First-principles data

r2SCAN gives Ta_i in ordered Ga0.125Al0.875N in #8 (ordered phase of the alloy) (remark: the spin is unsure; a lower state may be missing) a local moment on the Ta atom (charge +1, in its PAW sphere) of 1.15 μB and a local moment on the Ta atom (charge 0, in its PAW sphere) of 0.29 μB.